First-principles data

* Ta2AlC MAX phase (space group P63/mmc), Co substituting for Ta, 1 in 16: r2SCAN electronic density of states near the Fermi level (within about 0.4 eV) 0.366 states/eV per atom
* La4BiAs2Te (space group P-1): GAM (remark: doubtful: it includes the strain energy of another functional's geometry) formation energy -0.97 eV per atom
* Mg$_5$Ag$_5$Zn$_2$ (space group C2/m, monoclinic), Ga at the Zn position, 1 in 6: r2SCAN electronic density of states near the Fermi level (within about 0.4 eV) 0.284 states/eV per atom
* ordered LaSe$_{0.5}$S$_{0.5}$Te$_2$ (space group Amm2, orthorhombic), free-standing 2D crystal, 1 layer: HSE06+D3(BJ) (remark: doubtful: the differences between the cells may be largely numerical noise or rounding) work function φ 5.00 eV
* YLuSc$_2$O$_6$ (space group R3, rhombohedral), neutral Sc on the Lu site, 40-atom cell: r2SCAN mean outward relaxation of the nearest neighbours around the defect -0.066 Å, largest displacement of a host atom 0.099 Å
* Ta$_3$NbSi$_3$ (space group Cmcm, orthorhombic): r2SCAN mean separation ⟨d⟩ between tantalum and its 10 closest neighbors 2.780 Å
* Mg$_2$AgGa$_8$ (space group P4/mmm, tetragonal), neutral vacancy on the Ga sublattice (site 2 of 3), 33-atom cell: PBEsol electronic density of states near the Fermi level (within about 0.4 eV) 0.370 states/eV per atom
* Co4PtNi4 (space group I4/mmm), (110) surface, 15.9 Å film: PBEsol specific surface energy 2.99 J/m²